Q: What does HSE06 give for Sr2Ag2ZrSe3S2 in No. 12?
A: The excess enthalpy over a mechanical mixture of C2/m Sr2Ag2ZrS5 and C2/m Sr2Ag2ZrSe5 is 6.517 meV per atom.

Task: estimate the HSE06 result for Sr2Ag2ZrSe2S3 in C2/m.
Answer: excess enthalpy over a mechanical mixture of C2/m Sr2Ag2ZrS5 and C2/m Sr2Ag2ZrSe5 10.21 meV per atom